DFT results

| Crystal | Symmetry | Case | Theory | Remark | Result | experiment |
|---|---|---|---|---|---|---|
| Y₃LaO₆ | Ia3̄ | temperature: 300, mass of: Y, mass: 138.9 | Boltzmann equation in r2SCAN, with Y's mass set to 138.9 | - | directionally averaged κL at 300 K from the r2SCAN phonon BTE with one element's mass altered 7.59 W m⁻¹ K⁻¹; largest eigenvalue of κ_lat (r2SCAN, phonon BTE, T = 300 K, one element's mass altered) 7.59 W m⁻¹ K⁻¹; lowest directional κL at 300 K (r2SCAN, phonon BTE, mass of one element altered) 7.59 W m⁻¹ K⁻¹; r2SCAN-BTE phonon thermal conductivity anisotropy factor (highest/lowest direction) at 300 K after changing the atomic mass of one element 1.00; κ_lat (avg., isotopically pure, 300 K, r2SCAN-BTE, mass of one element modified) 7.61 W m⁻¹ K⁻¹; average phonon linewidth-to-frequency ratio at 300 K from the r2SCAN Boltzmann transport equation with the mass of one element modified 1.90 % | - |
| (0001)-oriented DyNaS₂ surface | R3̄m | - | r2SCAN+rVV10 | - | surface energy 0.69 J m-2 | - |
| LiGe | P4/mmm | (101) surface | DFT (r2SCAN) | - | work function Φ 3.87 eV | - |
| ordered RbGa₀.₅Al₀.₅Sn₂ | Cc | - | DFT (r2SCAN) | - | volume 30.7 Å³ per atom | - |
| lizardite (Mg₃Si₂O₉H₄) | P31m | - | r2SCAN+rVV10 | - | ρ_calc 2.62 g/cc; energy above the convex hull of competing phases -6 meV/atom; cohesive energy (E_coh) 5.24 eV per atom | density = 2.53 g/cm³ (lizardite) |
| ZnBeMn2Ga4Mo3O16 | P3m1 | temperature: 300 | Boltzmann equation in r2SCAN | without scattering by spins | directionally averaged lattice contribution to the thermal conductivity at 300 K (DFT, r2SCAN) 10.7 W m⁻¹ K⁻¹; lattice thermal conductivity along the least conductive direction at 300 K (BTE, r2SCAN) 8.03 W m⁻¹ K⁻¹; highest-to-lowest directional ratio of lattice thermal conductivity κl at 300 K obtained by solving the BTE with r2SCAN force constants 1.50 | - |
| MoCdSeO₆ | P2₁2₁2 | - | r2SCAN+rVV10 | - | volume 13.2 Å³ per atom | - |
| Ni₃Sb | I4/mmm | - | DFT (r2SCAN) | - | ρ_calc 9.85 g/cc; cohesive energy (E_coh) 4.21 eV per atom; density of states at the Fermi level 0.779 per eV per atom | - |
| Pd₅P₈S₂ | P2₁/c | temperature: 300 | r2SCAN+rVV10 | - | c-axis κ_lat at 300 K from first-principles Boltzmann transport (r²SCAN) 31.62 W m⁻¹ K⁻¹ | - |
| SnSe | R3̄m | - | HSE06 with spin-orbit coupling | - | HSE06 band gap including spin–orbit coupling 0.00 eV; signed inversion gap at the HSE06 level (positive if normal, negative if inverted) 0.00 eV; HSE06 topologically non-trivial gap 0.00 eV | - |
| Li2CuTaSe4 | P-42m | - | hybrid DFT (HSE06) | - | static dielectric constant κ 4.6 | - |
| Te₂O₅ | P2₁/c | - | hybrid DFT (HSE06) | - | calculated Eg 3.28 eV | - |